Crystal  Symmetry  System  Theory  Remark  Result
alpha-aluminum oxide  -  Ni interstitial, M_tot = 1 μ_B at q = +1, M_tot = 0 μ_B at q = 0  HISS  such values missed their lab check  vertical emission energy for radiative electron capture at charge state +1 0.20 eV; vertical excitation energy from the defect level to the CBM, initial charge state 0 4.74 eV; classical (Franck-Condon) emission energy for radiative hole capture at charge 0 4.71 eV; vertical valence-band-to-defect transition energy, initial charge +1 9.25 eV
monoclinic ZrO2  P21/c  Ir on Zr's site, net spin 1 μB at charge -4 and 0 μB at charge -5  DD-r²SCAN  it has rearranged away from the named sites; one charge is never the lowest (negative U); the host also self-traps holes; such values missed their lab check  classical (Franck-Condon) emission energy for radiative hole capture at charge -5 3.76 eV; vertical valence-band-to-defect transition energy, initial charge -4 5.86 eV
gallium arsenide (GaAs)  -  complex formed by Ga on the As site and an As vacancy, N↑ − N↓ equivalent to 0 μB at q = +1 and 1 μB at q = 0, higher-lying local minimum at q = 0  DFT-r2SCAN  such energies were too low in their lab check  vertical emission energy for radiative electron capture at charge state +1 0.08 eV; vertical excitation energy from the defect level to the CBM, initial charge state 0 0.95 eV; vertical valence-band-to-defect transition energy, initial charge +1 0.88 eV
BN  F-43m  vacancy of N, net spin 1 μB at charge +2 and 0 μB at charge +1  DFT-HSE06  such energies were too low in their lab check  vertical emission energy for radiative electron capture at charge state +2 4.12 eV; vertical valence-band-to-defect transition energy, initial charge +2 1.67 eV